* intermetallic CoAu2AgIn [P3m1]: vdW-DF density of states N(E) averaged over approximately EF ± 0.2 eV 0.847 states/eV per atom, degree of spin polarisation around EF -51.62 %, maximum local spin moment 1.236 μB
* molybdenum aluminum silicide (Mo6AlSi) [P4/mmm]: r²SCAN V/N 15.1 A^3/atom
* Ti4Co3Ni [Amm2]: HSE12s calculated energy gap 0.00 eV
* Si5CSn4 [R3m], P = 1.5 GPa: SCAN+rVV10 calculated energy gap 0.00 eV
* lithium rhodium oxide (Li4RhO4) [I4/m]: SevenNet-l3i5 (machine-learned potential) elastic stiffness constant C44 24.32 GPa, Voigt-Reuss-Hill Poisson ratio ν_VRH 0.320, aggregate compressional wave velocity VP 5.073 km/s, vt (polycrystal) 2.609 km/s, θD from the mean sound velocity 393.7 K
* sodium chromium sulfide (NaCrS2) [P-3m1], constrained to the NaRhS2 lattice: LDA magnetic moment 0.75 μB per atom
* cadmium mercury telluride (Cd3HgTe4) [R3m]: r²SCAN me* 0.05 m0
* intermetallic HgCu5 [P4/mmm]: r²SCAN density of states N(E) averaged over approximately EF ± 0.2 eV 0.287 states/eV per atom, relative energy E_rel (reference: P-62m structure) -2.86 meV/atom